Computed values

Crystal	Space group	Case	Method	Remark	Result
In₃Cd₂ZnTa	C2/m, No. 12	-	hybrid DFT (HSE06)	-	electronic DOS in a window of about ±0.2 eV centered on the Fermi energy 0.228 states/eV per atom
Ga₄Ba₃Si₂	C2/m, No. 12	-	DFT (r2SCAN)	-	mean atomic volume 27.4 Å³/atom
Bi₂HgO₄	C2/m, No. 12	-	HISS	-	theoretical band gap 3.61 eV
ordered Hf₀.₅Zr₀.₅Mn₂	F-43m, No. 216	↑↑↓↓ spin order	DFT (PBEsol)	-	a 6.887 angstrom; crystal density 9.951 g cm⁻³; mean nearest-neighbour distance 2.572 angstrom
Pb₃Sn₃STe₅	Cm, No. 8	-	hybrid DFT (HSE06)	-	a 23.67 angstrom; lattice constant b 4.491 angstrom; c-axis lattice parameter 7.777 angstrom; crystal density 6.984 g cm⁻³; mean nearest-neighbour distance 2.984 angstrom; conventional unit cell angle β 108.6 °
ReWSeS₃	-	isolated sheet, uniaxially strained by +1% along a shortest lattice vector	DFT (r2SCAN)	doubtful	electron work function 4.18 eV
Co₃MoSi₄	R3, No. 146	+1.5% (10-10) biaxial strain	DFT (r2SCAN)	-	c-axis lattice parameter 8.138 angstrom; crystal density 6.673 g cm⁻³; mean nearest-neighbour distance 2.313 angstrom; shortest center-to-vertex distance in the Mo coordination polyhedron 2.405 angstrom; maximum first-shell Mo–neighbour separation r_max 2.849 angstrom; strain perpendicular to the (10-10) plane -1.170 %
AuSbO₂	C2/m, No. 12	-	DFT (PBEsol)	doubtful	enthalpy of formation -0.77 eV atom⁻¹
ordered Mg₀.₅Zn₁.₅MnSSe₂	Cm, No. 8	-	hybrid DFT (HSE06)	-	maximum spin magnetic moment on a single atom 4.488 μB
Hg2Cd5S7	I-4m2	-	SevenNet-0 (machine-learned potential)	without LO-TO splitting	maximum zone-center phonon frequency (no LO-TO splitting) 266 cm-1
Co4Pt5In	P4/mmm	-	DFT (PBEsol)	-	electronic DOS in a window of about ±0.2 eV centered on the Fermi energy 1.099 states/eV per atom; electron spin polarization in an energy window around EF -63.30 %; maximum spin magnetic moment on a single atom 1.888 μB; orbital moment of the most magnetic element 0.086 μB; Hill-averaged shear modulus GH 89.94 GPa; VRH Young's modulus 238.4 GPa
V3Mo4	I4/mmm	-1.5% biaxial strain in the (110) plane	DFT (r2SCAN)	-	electronic DOS in a window of about ±0.2 eV centered on the Fermi energy 0.583 states/eV per atom; energy relative to the unstrained structure 6.954 meV per atom; mean in-plane stress (negative in compression) -4.978 GPa
YAg2Al2	I4/mmm	-	DFT (PBEsol)	-	mean atomic volume 19.5 Å³/atom
FeNi	Pm-3m, No. 221	-	DFT (PBEsol)	doubtful: the cell is unstable against strain in DFT	elastic stiffness c11 123.3 GPa; elastic stiffness c12 235.9 GPa; elastic stiffness c44 99.07 GPa
Al₅InP₂As₄	P3m1, No. 156	at 1.5 gigapascals	MS1	-	mean atomic volume 22.7 Å³/atom
ordered Ti₀.₁₂₅Zr₀.₈₇₅	Immm, No. 71	-	MACE-MPA-0 (machine-learned potential)	-	Hill-averaged shear modulus GH 27.53 GPa; VRH Young's modulus 75.01 GPa; Poisson's ratio (Voigt–Reuss–Hill average) 0.362; isotropic aggregate VP 4.490 km s⁻¹; transverse sound velocity vt of the polycrystalline aggregate 2.085 km s⁻¹; Debye temperature derived from elastic moduli 247.6 K
RhCo₇	I4/mmm, No. 139	-	DFT (r2SCAN)	-	crystal density 9.325 g cm⁻³; mean nearest-neighbour distance 2.434 angstrom; a 3.996 angstrom; c-axis lattice parameter 11.49 angstrom; average distance from the Rh site to its 14 nearest neighbors 2.651 angstrom
CoFeSr₆C₈	P-1, No. 2	-	hybrid DFT (HSE06)	-	theoretical band gap 0.00 eV
Ni₂RuTi₂Si₅	I4mm, No. 107	I4mm configuration, 69% heteroatomic pairs	DFT (PBEsol)	-	enthalpy of formation -0.52 eV atom⁻¹
TiCo₆Si₄	P-6m2, No. 187	-	DFT (PBEsol)	-	mean atomic volume 11.4 Å³/atom
Ga₅Cu₃Ru	I-4m2, No. 119	at 10 gigapascals	DFT (PBEsol)	-	mean atomic volume 14.3 Å³/atom
ordered Ga₀.₅Al₀.₅As	P3m1, No. 156	-	DFT (PBEsol)	-	mean atomic volume 22.7 Å³/atom
In₂BaO₄	I4/mmm, No. 139	-	r²SCAN+D3(BJ)	-	elastic stiffness c13 86.90 GPa; elastic stiffness c33 277.4 GPa; elastic stiffness c44 41.71 GPa; Poisson's ratio (Voigt–Reuss–Hill average) 0.310; isotropic aggregate VP 5.190 km s⁻¹; transverse sound velocity vt of the polycrystalline aggregate 2.726 km s⁻¹
CdZn₂Y₂	P4/mbm, No. 127	-	DFT (PBEsol)	doubtful	electronic DOS in a window of about ±0.2 eV centered on the Fermi energy 0.896 states/eV per atom